Computed values

compound & symmetry & functional & E$_{form}$ [eV atom⁻¹] & expt. \\
\hline
thallium iodate (TlIO$_{3}$) & #62 & r2SCAN+rVV10 & -0.60 & TlIO3 (phase not stated): formation enthalpy -267.4 kJ/mol, or -0.5543 eV/atom (298.15 K) \\